Within DFT (PBEsol), CaCdC4N4S4 (C2, monoclinic) is found to have a low-frequency dielectric constant of 6.3.
ZnTiN2 (P3m1) was studied in r2SCAN meta-GGA, where its unit-cell parameter a equals 3.065 Å, its lattice constant c equals 5.201 Å, its volumetric mass density equals 5.543 g/cm3, its mean nearest-neighbour (NN) spacing equals 1.981 Å and its mean interatomic distance between titanium and its 6 nearest neighbouring atoms equals 2.090 Å.
Within DFT (PBEsol), Ag2PbGeS2Se2 (C2) (remark: doubtful) is found to have a direction-averaged optical dielectric constant of 11.06 and a directionally averaged long-wavelength refractive index of 3.325.
hcp Cu (P63/mmc) was studied in PET-OMAD-S (machine-learned potential), where its c44 equals 46.18 GPa, its Poisson's ratio (Voigt–Reuss–Hill average) equals 0.343, its speed of sound (longitudinal, polycrystalline) equals 4.879 km s⁻¹, its S-wave velocity of the polycrystalline material equals 2.386 km s⁻¹ and its Debye temperature from elastic constants equals 355.2 K. When Cu (Fm-3m) is measured, the longitudinal speed of sound is 4.7 km/s (polycrystal, 293 K), the transverse speed of sound is 2.25 km/s (torsion wave in bar) and the Debye temperature is 343 K (low-temperature value). When Cu (fcc, Fm-3m) is measured, the Poisson's ratio is 0.34 (293 K).
Within PET-OMAD-S (machine-learned potential), Li3AlP2 (lithium aluminum phosphide) (Ibam, orthorhombic) is found to have a frequency of the lowest Γ-point optical mode (negative values denote imaginary frequencies) of 48.23 cm^-1.
In3Ga4P6As (R3m, rhombohedral) was studied in PET-OMat-S (machine-learned potential), where its bulk modulus equals 65 GPa.
Pd2InSn intermetallic (P4/mmm, tetragonal) was studied in HSE06 hybrid DFT, where its bulk modulus equals 119 GPa.
Within r2SCAN meta-GGA, Cd3Mg2Se5 (R3m) (+3.6% shear strain between [1-100] and [11-20]) is found to have an energy relative to the unstrained structure of 2.106 meV per atom and a σ_shear of 0.674 GPa.
Sr2As2O2Te3 (C2/m, monoclinic) was studied in DFT (PBEsol), where its bulk modulus equals 36 GPa.
FrAgF5 (C2/m) (+2% biaxial strain in the (010) plane, other dimensions held) was studied in r2SCAN meta-GGA (remark: without LO-TO splitting), where its top zone-centre optical mode equals 600 cm^-1.
Within HSE06 hybrid DFT, AuCd-type MoPt (+0.5% uniaxial strain along [001]) (remark: without LO-TO splitting) is found to have a top zone-centre optical mode of 227 cm^-1.
AuMnO2 (gold manganese oxide) (C2/m, monoclinic) (on the lattice of AgMnO2) was studied in r2SCAN meta-GGA (remark: without LO-TO splitting), where its top zone-centre optical mode equals 626 cm^-1.
Within DFT (PBEsol), ordered Sc0.25In0.5Al0.25N (R-3m, rhombohedral) is found to have a frequency of the lowest Γ-point optical mode (negative values denote imaginary frequencies) of 93.61 cm^-1, a direction-averaged optical dielectric constant of 8.395, a mean phonon thermal conductivity κph at a temperature of 300 K of 6.832 W m-1 K-1, a κph(300 K) perpendicular to the c axis of 7.455 W m-1 K-1, a c-axis κ_lat at 300 K of 5.587 W m-1 K-1 and an average lattice thermal conductivity of the isotopically pure crystal at 300 K of 6.837 W m-1 K-1.
LiSe8 (lithium selenide) (C2, monoclinic) was studied in DFT (PBEsol), where its frequency of the lowest Γ-point optical mode (negative values denote imaginary frequencies) equals 28.53 cm^-1.
Within DFT (PBEsol), Na2CdSnS3Se (Cm, monoclinic) is found to have a conduction-band effective mass of 0.22 mₑ.
Within r2SCAN meta-GGA, Ni2Ge (nickel germanide) (Pmmn, orthorhombic) is found to have a unit-cell parameter a of 2.842 Å, a lattice parameter b of 3.816 Å, a lattice constant c of 6.500 Å, a volumetric mass density of 8.954 g/cm3 and a mean nearest-neighbour (NN) spacing of 2.323 Å.
Ta4CN (C2/m, monoclinic) was studied in DFT (PBEsol), where its density of electronic states g(E) within roughly 0.2 eV on either side of the Fermi level equals 0.373 states/eV per atom, its Voigt–Reuss–Hill shear modulus equals 143.9 GPa, its E_VRH equals 368.7 GPa, its Drude ħω_p (rms average over x, y and z) equals 5.347 eV, its orientation-averaged ρλ product equals 11.53 10⁻¹⁶ Ω m² and its Poisson's ratio (Voigt–Reuss–Hill average) equals 0.281.
Mg3Sc4Zr intermetallic (P4/mmm, tetragonal) was studied in HSE06 hybrid DFT, where its calculated energy band gap equals 0.00 eV.
Within HSE06 hybrid DFT, IrSi2 (iridium silicide) (Pnnm, orthorhombic) is found to have a density of electronic states g(E) within roughly 0.2 eV on either side of the Fermi level of 0.233 states/eV per atom.
Within DFT (PBEsol), LaZnAuAg intermetallic (R3m, rhombohedral) is found to have a Debye temperature from elastic constants of 169.0 K.
PdAgO2 (palladium silver oxide) (P6_3/mmc, hexagonal) was studied in DFT (PBEsol), where its mean atomic volume equals 13.2 Å3/atom.
Within r2SCAN meta-GGA, BaMnO2 (barium manganese oxide) (Cmcm, orthorhombic) is found to have a frequency of the lowest Γ-point optical mode (negative values denote imaginary frequencies) of 69.07 cm^-1.
Au2HgSiS2Se2 (Fmm2, orthorhombic) (on the lattice of Ag2HgSiS2Se2) was studied in DFT (PBEsol), where its frequency of the lowest Γ-point optical mode (negative values denote imaginary frequencies) equals -31.29 cm^-1.
Y4Zr2CN5 (C2/m, monoclinic) was studied in r2SCAN meta-GGA, where its mean atomic volume equals 13.9 Å3/atom.
Within DD-RSH-CAM, perovskite KZnF3 (Pm-3m) is found to have a calculated energy band gap of 10.82 eV.
ordered Rb0.5Na0.5HCl2 (I422, tetragonal) was studied in DD-RSH-CAM+SOC, where its calculated Eg^dir equals 8.371 eV.
Within r2SCAN meta-GGA, Nb2O5 (niobium oxide) (C2/m, monoclinic) (+3% uniaxial strain along [001], other dimensions held) is found to have a mean nearest-neighbour (NN) spacing of 1.856 Å, a distance from niobium to the closest atom in its first coordination shell of 1.815 Å and a first-shell Nb bond distance (max.) of 2.141 Å.
Within PET-MAD-S 1.6 (machine-learned potential), Mo2NbSb (P42/mmc) (remark: without LO-TO splitting) is found to have a top zone-centre optical mode of 288 cm^-1.
ordered Zn1.5Cd0.5OS (C2, monoclinic) was studied in r2SCAN meta-GGA, where its frequency of the lowest Γ-point optical mode (negative values denote imaginary frequencies) equals 80.75 cm^-1, its direction-averaged optical dielectric constant equals 5.397 and its directionally averaged long-wavelength refractive index equals 2.323.
SrZn2GaGe (Imm2) was studied in HSE06 hybrid DFT (remark: doubtful: it includes the strain energy of another functional's geometry), where its ΔEf equals -0.38 eV/atom.
ThOHF (R-3m, rhombohedral) was studied in r2SCAN+D4, where its frequency of the lowest Γ-point optical mode (negative values denote imaginary frequencies) equals 68.55 cm^-1, its direction-averaged optical dielectric constant equals 4.041, its directionally averaged long-wavelength refractive index equals 2.010 and its birefringence (ne − no) equals -0.316.
Ti2PtAgAl2 intermetallic (P-6m2, hexagonal) was studied in DFT (PBEsol), where its bulk modulus equals 148 GPa.